- TaN(001)–amorphous Al2O3–TaN(001) junction with O added at an areal density of 4.8 nm⁻², Ta atom (bonded to 5 N at 2.22 to 2.28 Å; 1.8 Å from the defect's centre; 4.4 Å into the electrode from the electrode's outer plane) at an N vacancy (4.4 Å into the electrode from the electrode's outer plane) in a stack: r2SCAN ΔSCF (remark: atoms' shifts narrowly missed their lab check; one small model of the interface; the stack has a lower, rebuilt form) change in the same atom's Ta 4f binding energy on introducing the defect -0.69 eV
- H_fcc/Ru(0001) at θ_H = 1, Al atom (bonded to C and 2 Cl, and to Ru of the surface) of intact adsorbed AlMeCl2, adsorbate coverage of 0.99 per nm²: r2SCAN ΔSCF on r2SCAN+rVV10 geometries (remark: not checked against measurements) core-level Al 2p3/2 binding-energy shift (relative to Al bonded to C and 2 Cl in gaseous AlMeCl2, after adding the adsorbate-free surface's work function) -3.31 eV, initial-state part of the Al 2p3/2 shift (relative to Al bonded to C and 2 Cl in gaseous AlMeCl2, after adding the adsorbate-free surface's work function) -0.85 eV, final-state (screening) part of the Al 2p3/2 shift (relative to Al bonded to C and 2 Cl in gaseous AlMeCl2, after adding the adsorbate-free surface's work function) -2.46 eV
- regular Si-O bond near the interface of HfO2/nitrided SiO2 on Si(001), 1.4 Å into the amorphous SiO2 from interface 2, the first interface of SiO2 with HfO2, total charge 0, reaction: Si-O + H2 → Si-H + H-O: HISS + transition-state theory with a kT/h prefactor (remark: one path at one site in one model; an end point may not be fully relaxed; the reactants have a lower arrangement; not checked against measurements) log10(k_forward [s⁻¹]), ZPE included, at 125 °C -15.7, log10(k_forward [s⁻¹]), ZPE included, at 400 °C -3.8
- OH-terminated Si(111) (one OH per top Si) with 7.8 OH per nm² replaced by Cl, removal of one surface atom as SiCl4(g), 1.15 nm^2 surface supercell: HSE06//r2SCAN+rVV10 (remark: not checked against measurements; an upper bound) E_rem, lowest value among the sites found, any ligands sourced from the surface 5.98 eV
- fluorinated monoclinic HfO2(-111), with 18.3 F per nm², after adding 6.1 HF per nm², one impact of a neutral 50 eV Ar atom, normal incidence, impact line 1.12 Å from a H atom 2.2 Å below the top and 0.58 Å from an O atom 2.9 Å below the top, slab at 0 K: PBEsol molecular dynamics (remark: not checked against measurements; one trajectory, not a mean) largest depth attained by Ar along the inward normal from the uppermost host atom (negative above it) 3.85 Å, greatest recoil energy of any of the slab's atoms 22.52 eV
- single Al adatom on monolayer WS2: transition-state theory on rev-vdW-DF2 with r2SCAN+rVV10's prefactor (remark: the same calculation in r2SCAN+rVV10 missed its lab check on barriers; only a scale, as the barrier is under 3 kT) jump rate per path along the easiest diffusion direction at 400 °C 2.4e+11 s⁻¹
- formation of CoCl2(CO)3 from Co(CO)3 and Cl2 by gas-phase oxidative addition: ωB97X-D3(BJ) (remark: the path may end in a higher isomer of the product) Cl–Cl distance of the broken bond in the product 4.36 Å, Mayer bond order of the broken Cl–Cl bond in the product 0.03, newly formed Co–Cl bond distance in the product 2.21 Å, Mayer's bond order for the new cobalt-chlorine bond in the reaction product 0.93, Hirshfeld charge at the Co center of the product 0.09 e
- rock-salt zirconium nitride, diffusion of zirconium-site platinum via zirconium vacancies, path: the lowest for long-range travel: RPBE (remark: not checked against measurements) lowest eigenvalue of the saddle-point elastic dipole tensor relative to the orientation-averaged ground state (positive for lattice expansion) -1.7 eV, middle eigenvalue of ΔP = P_saddle − ⟨P_ground state⟩, with ⟨ ⟩ the average over orientations (positive for lattice expansion) 4.7 eV, maximum eigenvalue of the elastic dipole difference P_saddle − ⟨P_gs⟩, with ⟨ ⟩ the average over orientations (positive = expansive) 15.1 eV